DFT results

Calculations on an inhibitor layer of (diethylamino)trimethylsilane (bound by SiMe3(NEt2) + H* → SiC3H9* + C4H11N) on amorphous SiO₂ with 4.1 OH/nm² (in-plane cell area 1.45 nm², areal density of 0.7 molecules/nm²) with r²SCAN+rVV10 (remark: one patch of a glass that a learned potential made; the slab has a lower form) yield a vdW surface coverage fraction of 0.20, a maximum pinhole diameter of 10.1 Å and a mean vertical distance from the surface to the molecules' topmost atoms of 2.7 Å.
Calculations on an inhibitor layer of butylphosphonic acid (bound by BuPO3H2 → PC4H10O3* + ½ H2) on bare (110) face of molybdenum (in-plane cell area 1.54 nm², areal density of 0.7 molecules/nm²) with r²SCAN+rVV10 yield a vdW surface coverage fraction of 0.24, a maximum pinhole diameter of 8.8 Å and a mean vertical distance from the surface to the molecules' topmost atoms of 5.7 Å.
Calculations on an inhibitor layer of trimethylamine (bound by NMe3 → C3H8N* + ½ H2) on clean TiN(100) surface (in-plane cell area 1.78 nm², areal density of 0.6 molecules/nm²) with r²SCAN+rVV10 (remark: its electronic state is in doubt; this layer may not form) yield a vdW surface coverage fraction of 0.16, a maximum pinhole diameter of 12.4 Å and a mean vertical distance from the surface to the molecules' topmost atoms of 3.9 Å.
With r²SCAN+rVV10, we obtain for an inhibitor layer of tris(dimethylamino)(methyl)silane (bound by SiMe(NMe2)3 → SiC7H20N3* + ½ H2) on bare (111) face of copper (in-plane cell area 1.48 nm², areal density of 0.7 molecules/nm²) (remark: this layer may not form) a vdW surface coverage fraction of 0.35, a maximum pinhole diameter of 6.7 Å and a mean vertical distance from the surface to the molecules' topmost atoms of 6.7 Å.
Calculations on an inhibitor layer of acetic acid (bound by AcOH + OH* → C2H3O2* + H2O) on amorphous WO3 with 4.1 OH per nm² (a model of tungsten's native oxide) (1.46 nm² cell, 0.7 molecules per nm²) with r²SCAN+rVV10 (remark: one patch of a glass that a learned potential made) yield a vdW surface coverage fraction of 0.11, a maximum pinhole diameter of 10.6 Å and a mean vertical distance from the surface to the molecules' topmost atoms of 2.5 Å.
Calculations on an inhibitor layer of (diethylamino)trimethylsilane (bound by SiMe3(NEt2) + H* → SiC3H9* + C4H11N) on amorphous Al₂O₃ with 7.2 OH/nm² (in-plane cell area 1.11 nm², areal density of 0.9 molecules/nm²) with r²SCAN+rVV10 (remark: one patch of a glass that a learned potential made; the slab has a lower form; this layer may not form) yield a vdW surface coverage fraction of 0.26, a maximum pinhole diameter of 8.1 Å and a mean vertical distance from the surface to the molecules' topmost atoms of 3.9 Å.
Calculations on an inhibitor layer of HCOOH (bound by HCOOH → CHO2* + ½ H2) on bare (110) face of tungsten (in-plane cell area 1.48 nm², areal density of 0.7 molecules/nm²) with r²SCAN+rVV10 yield a vdW surface coverage fraction of 0.10, a maximum pinhole diameter of 10.7 Å and a mean vertical distance from the surface to the molecules' topmost atoms of 3.9 Å.
With r²SCAN+rVV10, we obtain for an inhibitor layer of butanethiol (bound by BuSH + OH* → C4H9S* + H2O) on OH-terminated a-MoO₃ (4.1 OH/nm²) as a model for molybdenum native oxide (in-plane cell area 1.46 nm², areal density of 0.7 molecules/nm²) (remark: one patch of a glass that a learned potential made; this layer may not form) a vdW surface coverage fraction of 0.24, a maximum pinhole diameter of 8.5 Å and a mean vertical distance from the surface to the molecules' topmost atoms of 3.6 Å.
Calculations on an inhibitor layer of diethyl sulfide (bound by Et2S → Et2S*) on amorphous HfO₂ with 6.7 OH/nm² (in-plane cell area 1.19 nm², areal density of 0.8 molecules/nm²) with r²SCAN+rVV10 (remark: one patch of a glass that a learned potential made; this layer may not form) yield a vdW surface coverage fraction of 0.28, a maximum pinhole diameter of 7.8 Å and a mean vertical distance from the surface to the molecules' topmost atoms of 1.8 Å.
With r²SCAN+rVV10, we obtain for a full inhibitor layer of aniline (bound by aniline → C6H6N* + H*, opening a bond of the surface) on amorphous Si₃N₄ functionalized with fluorine at 4.3 atoms/nm² and NH at 4.3 groups/nm² (in-plane cell area 1.16 nm², areal density of 3.4 molecules/nm²) (remark: one patch of a glass that a learned potential made; some protons have moved; the slab has a lower form; this layer may not form) a vdW surface coverage fraction of 0.86, a maximum pinhole diameter of 1.9 Å and a mean vertical distance from the surface to the molecules' topmost atoms of 5.0 Å.
With r²SCAN+rVV10, we obtain for an inhibitor layer of (dimethylamino)trimethylsilane (bound by SiMe3(NMe2) + H* → SiC3H9* + C2H7N) on (0001)-oriented wurtzite ZnO with a hydroxyl-terminated surface carrying 5.6 bridged OH groups/nm² (in-plane cell area 1.44 nm², areal density of 0.7 molecules/nm²) (remark: this layer may not form) a vdW surface coverage fraction of 0.22, a maximum pinhole diameter of 7.7 Å and a mean vertical distance from the surface to the molecules' topmost atoms of 3.6 Å.
Calculations on an inhibitor layer of acetylacetone (enol) (bound by Hacac + H* → C5H7O2* + H2) on Si(100)-(2×1) with two H per dimer, one on each dimer atom (in-plane cell area 1.18 nm², areal density of 0.8 molecules/nm²) with r²SCAN+rVV10 (remark: this layer may not form) yield a vdW surface coverage fraction of 0.26, a maximum pinhole diameter of 7.5 Å and a mean vertical distance from the surface to the molecules' topmost atoms of 4.8 Å.